Simulation summary

With r2SCAN+rVV10, we obtain for the band of the antisymmetric C-H stretch of CH3 bonded to C (one mode per cell) at the reacting site after the step Hf-O-H* + ZnEt2 → Hf-O-ZnEt* + C2H6 (earlier: HfCl4 binds at O-H and loses Cl as HCl, then H2O replaces the grafted group's Cl with OH, releasing HCl (three times)) on (101)-oriented alpha-cristobalite SiO2 with 4.9 Q3 Si-OH surface sites per nm² (1.6 nm² cell) (remark: not checked against measurements; the product may have lower forms) a surface-normal component of the infrared intensity per cell of 11 km/mol.
With rev-vdW-DF2, we obtain for the band of the Si-H stretch of SiH bonded to three Si (one mode per cell) at the reacting site after the step AsH3(g) → AsH2* + H* (at an adatom and the nearest rest atom (bare Si and bare Si)) on bare Si(111)-2×2 with adatoms (1.5 nm² cell) (remark: not checked against measurements; the product may have lower forms) a surface-normal component of the infrared intensity per cell of 3.6 km/mol.
Calculations on the band of the C-H stretch of CH3 bonded to two Si (the 3rd highest in wavenumber of 3 such; one mode per cell) at the reacting site after the step SiMe3(NMe2) → SiMe3* + NMe2* on clean β-Si3N4(0001) surface (1.5 nm² cell) with GGA-PBEsol (remark: not checked against measurements; the product may have lower forms) yield a surface-normal component of the infrared intensity per cell of 75 km/mol.